{"formula": "CdHfO3 (cadmium hafnate)", "sg": "#12", "xc": "GGA-PBEsol", "formation energy [eV per atom]": -2.46}